In2GaAlP3Sb (space group Cm)
functional: AM05
remark: doubtful: it includes the strain energy of another functional's geometry
ΔE_mix vs. R3m In3AlP3Sb and R3m Ga3AlP3Sb: 11.05 meV per atom

InGa2AlP3Sb (space group Cm)
functional: AM05
remark: doubtful: it includes the strain energy of another functional's geometry
ΔE_mix vs. R3m In3AlP3Sb and R3m Ga3AlP3Sb: 12.51 meV per atom